Si on In's site near the interface of amorphous Al2O3 on bixbyite In2O3(001), 3.7 Å into the bixbyite In2O3 from interface 1 by HSE06 (remark: one site in one model; shallow levels aren't counted) → thermodynamically stable charge state for all Fermi levels in the gap of bixbyite In<sub>2</sub>O<sub>3</sub> 1 e